r2SCAN+rVV10 gives wurtzite AlN in which Be replaces 2.08% of the cations and O replaces 2.08% of the anions (single-domain, fully relaxed Al47BeN47O supercell, one special quasi-random structure) a clamped-ion piezoelectric stress constant e33 of -0.43 C/m2, a relaxed-ion minus clamped-ion piezoelectric constant e33 of 1.95 C/m2 and a clamped-ion component C33 of the elastic tensor of 473 GPa.
r2SCAN+rVV10 predicts that polar orthorhombic (Pca21) Hf0.5Zr0.5O2 with Gd on 12.5% of the cation sites and Ta on 12.5% of the cation sites (stress-free, one quasi-random Hf12Zr12Gd4Ta4O64 cell, single domain, axis 1 the long one and 3 along the polarization as counted from fluorite) has a clamped-ion piezoelectric stress constant e33 of 0.64 C/m2, a relaxed-ion minus clamped-ion piezoelectric constant e33 of -2.51 C/m2 and a clamped-ion component C33 of the elastic tensor of 430 GPa.
r2SCAN+rVV10 predicts that wurtzite GaN with Ca on 16.7% of the cation sites and Hf on 16.7% of the cation sites ((0001) film at 0% biaxial strain, one quasi-random Ga32Ca8Hf8N48 cell, single domain) has a clamped-ion piezoelectric stress constant e33 of -0.79 C/m2, a relaxed-ion minus clamped-ion piezoelectric constant e33 of 2.21 C/m2 and a clamped-ion component C33 of the elastic tensor of 357 GPa.
r2SCAN+rVV10 gives polar orthorhombic (Pca21) ZrO2 with Sr on 3.12% of the cation sites and compensating vacancies on 1.56% of the O sites (film orientation (001), biaxial strain -3%, alloy model: one Zr31SrO63 SQS, domain state: single, tensor axes: 1 = long axis, 3 = P direction from the fluorite reference) (remark: functionals disagree widely) a clamped-ion piezoelectric stress constant e33 of 0.65 C/m2 and a relaxed-ion minus clamped-ion piezoelectric constant e33 of -1.40 C/m2.
r2SCAN+rVV10 predicts that Lu/Nb co-substituted Pca2₁ HfO2 (Lu on 6.25% of cation sites, Nb on 6.25% of cation sites) (no applied stress, random alloy modelled by one Hf28Lu2Nb2O64 SQS, single-domain, axis convention: 1 the longest axis, 3 parallel to P on the fluorite-referenced branch) has a clamped-ion piezoelectric stress constant e33 of 0.63 C/m2, a relaxed-ion minus clamped-ion piezoelectric constant e33 of -2.03 C/m2 and a clamped-ion component C33 of the elastic tensor of 449 GPa.
r2SCAN+rVV10 gives wurtzite ZnO doped with 50% Mg on the cation sites ((0001) film, εxx = εyy = 0%, single SQS cell (Zn24Mg24O48), single ferroelectric domain) a clamped-ion piezoelectric stress constant e33 of -0.39 C/m2, a relaxed-ion minus clamped-ion piezoelectric constant e33 of 1.93 C/m2 and a clamped-ion component C33 of the elastic tensor of 283 GPa.
r2SCAN+rVV10 predicts that wurtzite ZnO doped with 41.7% Cd on the cation sites (single-domain, fully relaxed Zn28Cd20O48 supercell, one special quasi-random structure) (remark: the gap is narrow, which makes responses unsure) has a clamped-ion piezoelectric stress constant e33 of -0.66 C/m2, a relaxed-ion minus clamped-ion piezoelectric constant e33 of 2.15 C/m2 and a clamped-ion component C33 of the elastic tensor of 264 GPa.
r2SCAN+rVV10 gives Si-alloyed polar Pca2₁ HfO2 with Si on 6.25% of cation sites (film orientation (001), biaxial strain 0%, alloy model: one Hf30Si2O64 SQS, domain state: single, tensor axes: 1 = long axis, 3 = P direction from the fluorite reference) a clamped-ion piezoelectric stress constant e33 of 0.52 C/m2, a relaxed-ion minus clamped-ion piezoelectric constant e33 of -2.44 C/m2 and a clamped-ion component C33 of the elastic tensor of 468 GPa.
r2SCAN+rVV10 gives wurtzite Al0.67Sc0.33N with Y on 16.7% of the cation sites ((0001) film at +1% biaxial strain, one quasi-random Al24Sc16Y8N48 cell, single domain) a clamped-ion piezoelectric stress constant e33 of -0.38 C/m2, a relaxed-ion minus clamped-ion piezoelectric constant e33 of 3.63 C/m2 and a clamped-ion component C33 of the elastic tensor of 318 GPa.
r2SCAN+rVV10 gives wurtzite ZnO with gallium substituted on 8.33% of cation sites and a compensating cation-vacancy concentration of 4.17% of cation sites (single-domain, fully relaxed Zn42Ga4O48 supercell, one special quasi-random structure) a clamped-ion piezoelectric stress constant e33 of -0.64 C/m2, a relaxed-ion minus clamped-ion piezoelectric constant e33 of 1.97 C/m2 and a clamped-ion component C33 of the elastic tensor of 310 GPa.
r2SCAN+rVV10 predicts that polar orthorhombic (Pca21) HfO2 with Mg on 3.12% of the cation sites and compensating vacancies on 1.56% of the O sites (film orientation (111), biaxial strain -2%, alloy model: one Hf31MgO63 SQS, domain state: single, tensor axes: 1 = long axis, 3 = P direction from the fluorite reference) has a clamped-ion piezoelectric stress constant e33 of 0.58 C/m2, a relaxed-ion minus clamped-ion piezoelectric constant e33 of -2.19 C/m2 and a clamped-ion component C33 of the elastic tensor of 469 GPa.
r2SCAN+rVV10 predicts that polar orthorhombic (Pca21) HfO2 with B on 6.25% of the cation sites and compensating vacancies on 1.56% of the O sites (no applied stress, random alloy modelled by one Hf30B2O63 SQS, single-domain, axis convention: 1 the longest axis, 3 parallel to P on the fluorite-referenced branch) has a clamped-ion piezoelectric stress constant e33 of 0.55 C/m2, a relaxed-ion minus clamped-ion piezoelectric constant e33 of -1.84 C/m2 and a clamped-ion component C33 of the elastic tensor of 465 GPa.
r2SCAN+rVV10 gives wurtzite ZnO doped with 33.3% Mg on the cation sites ((0001) film, εxx = εyy = +2%, single SQS cell (Zn32Mg16O48), single ferroelectric domain) a clamped-ion piezoelectric stress constant e33 of -0.41 C/m2, a relaxed-ion minus clamped-ion piezoelectric constant e33 of 2.29 C/m2 and a clamped-ion component C33 of the elastic tensor of 263 GPa.
r2SCAN+rVV10 gives polar orthorhombic (Pca21) ZrO2 with Sc on 6.25% of the cation sites and compensating vacancies on 1.56% of the O sites (film orientation (001), biaxial strain +1%, alloy model: one Zr30Sc2O63 SQS, domain state: single, tensor axes: 1 = long axis, 3 = P direction from the fluorite reference) a clamped-ion piezoelectric stress constant e33 of 0.60 C/m2, a relaxed-ion minus clamped-ion piezoelectric constant e33 of -2.34 C/m2 and a clamped-ion component C33 of the elastic tensor of 411 GPa.
r2SCAN+rVV10 predicts that HfO2 in the polar orthorhombic Pca2_1 structure with Ce replacing 6.25% of the cations, the dopants filling adjacent (001) cation planes of the polar phase in turn (cell and ions relaxed to zero stress, Hf30Ce2O64 cell, single-domain state, 1 along the long axis, 3 along P measured from the fluorite phase) has a clamped-ion piezoelectric stress constant e33 of 0.62 C/m2, a relaxed-ion minus clamped-ion piezoelectric constant e33 of -2.16 C/m2 and a clamped-ion component C33 of the elastic tensor of 444 GPa.
r2SCAN+rVV10 predicts that polar orthorhombic (Pca21) ZrO2 with Sm on 18.8% of the cation sites and compensating vacancies on 4.69% of the O sites (stress-free, one quasi-random Zr26Sm6O61 cell, single domain, axis 1 the long one and 3 along the polarization as counted from fluorite) (remark: the polar phase is strongly distorted) has a clamped-ion piezoelectric stress constant e33 of 0.39 C/m2, a relaxed-ion minus clamped-ion piezoelectric constant e33 of -0.32 C/m2 and a clamped-ion component C33 of the elastic tensor of 412 GPa.
r2SCAN+rVV10 gives wurtzite AlN with 16.7% Y on the cation sublattice, the Y atoms occupying only every other basal plane (relaxed lattice, Al40Y8N48 simulation cell, single ferroelectric domain) a clamped-ion piezoelectric stress constant e33 of -0.49 C/m2, a relaxed-ion minus clamped-ion piezoelectric constant e33 of 2.08 C/m2 and a clamped-ion component C33 of the elastic tensor of 411 GPa.
r2SCAN+rVV10 predicts that Ga/Ta co-substituted Pca2₁ ZrO2 (Ga on 6.25% of cation sites, Ta on 6.25% of cation sites) (no applied stress, random alloy modelled by one Zr28Ga2Ta2O64 SQS, single-domain, axis convention: 1 the longest axis, 3 parallel to P on the fluorite-referenced branch) has a clamped-ion piezoelectric stress constant e33 of 0.63 C/m2, a relaxed-ion minus clamped-ion piezoelectric constant e33 of -2.51 C/m2 and a clamped-ion component C33 of the elastic tensor of 434 GPa.
r2SCAN+rVV10 gives wurtzite-type GaN with zinc substituted on 16.7% and silicon on 16.7% of the cation sites ((0001) film, εxx = εyy = -2%, single SQS cell (Ga32Zn8Si8N48), single ferroelectric domain) a clamped-ion piezoelectric stress constant e33 of -0.90 C/m2, a relaxed-ion minus clamped-ion piezoelectric constant e33 of 1.42 C/m2 and a clamped-ion component C33 of the elastic tensor of 521 GPa.
r2SCAN+rVV10 predicts that wurtzite-type Al0.75Sc0.25N with zinc substituted on 2.08% and silicon on 2.08% of the cation sites (single-domain, fully relaxed Al34Sc12SiZnN48 supercell, one special quasi-random structure) has a clamped-ion piezoelectric stress constant e33 of -0.53 C/m2, a relaxed-ion minus clamped-ion piezoelectric constant e33 of 2.67 C/m2 and a clamped-ion component C33 of the elastic tensor of 392 GPa.
r2SCAN+rVV10 gives wurtzite AlN with Mg on 25% of the cation sites and W on 8.33% of the cation sites (stress-free, one quasi-random Al32Mg12W4N48 cell, single domain) a clamped-ion piezoelectric stress constant e33 of -0.44 C/m2, a relaxed-ion minus clamped-ion piezoelectric constant e33 of 2.28 C/m2 and a clamped-ion component C33 of the elastic tensor of 408 GPa.
r2SCAN+rVV10 predicts that polar orthorhombic (Pca21) Hf0.5Zr0.5O2 with Y on 6.25% of the cation sites and compensating vacancies on 1.56% of the O sites (film orientation (111), biaxial strain +1%, alloy model: one Hf15Zr15Y2O63 SQS, domain state: single, tensor axes: 1 = long axis, 3 = P direction from the fluorite reference) has a clamped-ion piezoelectric stress constant e33 of 0.59 C/m2, a relaxed-ion minus clamped-ion piezoelectric constant e33 of -1.85 C/m2 and a clamped-ion component C33 of the elastic tensor of 420 GPa.
r2SCAN+rVV10 gives wurtzite AlN with Sc on 8.33% of the cation sites (stress-free, one quasi-random Al44Sc4N48 cell, single domain) a clamped-ion piezoelectric stress constant e33 of -0.46 C/m2, a relaxed-ion minus clamped-ion piezoelectric constant e33 of 2.21 C/m2 and a clamped-ion component C33 of the elastic tensor of 442 GPa.
r2SCAN+rVV10 predicts that wurtzite Al0.75Sc0.25N with Zr on 6.25% of the cation sites and compensating vacancies on 2.08% of the cation sites (stress-free, one quasi-random Al32Sc12Zr3N48 cell, single domain) has a clamped-ion piezoelectric stress constant e33 of -0.43 C/m2, a relaxed-ion minus clamped-ion piezoelectric constant e33 of 3.12 C/m2 and a clamped-ion component C33 of the elastic tensor of 375 GPa.
r2SCAN+rVV10 gives cation–anion codoped Pca2₁ Hf0.5Zr0.5O2 (Ga on 6.25% of cation sites, F on 3.12% of anion sites) (no applied stress, random alloy modelled by one Hf15Zr15Ga2O62F2 SQS, single-domain, axis convention: 1 the longest axis, 3 parallel to P on the fluorite-referenced branch) a clamped-ion piezoelectric stress constant e33 of 0.59 C/m2, a relaxed-ion minus clamped-ion piezoelectric constant e33 of -2.17 C/m2 and a clamped-ion component C33 of the elastic tensor of 441 GPa.
r2SCAN+rVV10 predicts that wurtzite-type AlN with calcium substituted on 16.7% and silicon on 16.7% of the cation sites ((0001) film, εxx = εyy = -3%, single SQS cell (Al32Ca8Si8N48), single ferroelectric domain) (remark: functionals disagree widely) has a clamped-ion piezoelectric stress constant e33 of -0.58 C/m2 and a relaxed-ion minus clamped-ion piezoelectric constant e33 of 1.05 C/m2.
r2SCAN+rVV10 gives polar orthorhombic (Pca21) Hf0.5Zr0.5O2 with Ca on 3.12% of the cation sites and compensating vacancies on 1.56% of the O sites (stress-free, one quasi-random Zr16Hf15CaO63 cell, single domain, axis 1 the long one and 3 along the polarization as counted from fluorite) a clamped-ion piezoelectric stress constant e33 of 0.60 C/m2, a relaxed-ion minus clamped-ion piezoelectric constant e33 of -1.98 C/m2 and a clamped-ion component C33 of the elastic tensor of 430 GPa.
r2SCAN+rVV10 predicts that polar orthorhombic (Pca21) HfO2 with Al on 6.25% of the cation sites and compensating vacancies on 1.56% of the O sites (film orientation (001), biaxial strain +1%, alloy model: one Hf30Al2O63 SQS, domain state: single, tensor axes: 1 = long axis, 3 = P direction from the fluorite reference) has a clamped-ion piezoelectric stress constant e33 of 0.52 C/m2, a relaxed-ion minus clamped-ion piezoelectric constant e33 of -2.01 C/m2 and a clamped-ion component C33 of the elastic tensor of 449 GPa.
r2SCAN+rVV10 gives wurtzite-type GaN with zinc substituted on 33.3% and niobium on 16.7% of the cation sites (single-domain, fully relaxed Ga24Zn16Nb8N48 supercell, one special quasi-random structure) a clamped-ion piezoelectric stress constant e33 of -0.95 C/m2, a relaxed-ion minus clamped-ion piezoelectric constant e33 of 2.41 C/m2 and a clamped-ion component C33 of the elastic tensor of 402 GPa.
r2SCAN+rVV10 predicts that Hf0.5Zr0.5O2, polar orthorhombic Pca21 structure, O sublattice 1.56% vacant with no charge compensation (film orientation (001), biaxial strain -2%, alloy model: one Hf16Zr16O63 SQS, domain state: single, tensor axes: 1 = long axis, 3 = P direction from the fluorite reference) has a clamped-ion piezoelectric stress constant e33 of 0.69 C/m2, a relaxed-ion minus clamped-ion piezoelectric constant e33 of -1.78 C/m2 and a clamped-ion component C33 of the elastic tensor of 446 GPa.
r2SCAN+rVV10 predicts that wurtzite Ga0.75Sc0.25N doped with 8.33% Gd on the cation sites (single-domain, fully relaxed Ga32Sc12Gd4N48 supercell, one special quasi-random structure) has a clamped-ion piezoelectric stress constant e33 of -0.85 C/m2, a relaxed-ion minus clamped-ion piezoelectric constant e33 of 2.72 C/m2 and a clamped-ion component C33 of the elastic tensor of 354 GPa.
r2SCAN+rVV10 predicts that polar orthorhombic (Pca21) ZrO2 with In on 6.25% of the cation sites and compensating vacancies on 1.56% of the O sites ((001) film at 0% biaxial strain, one quasi-random Zr30In2O63 cell, single domain, axis 1 the long one and 3 along the polarization as counted from fluorite) has a clamped-ion piezoelectric stress constant e33 of 0.61 C/m2, a relaxed-ion minus clamped-ion piezoelectric constant e33 of -1.97 C/m2 and a clamped-ion component C33 of the elastic tensor of 422 GPa.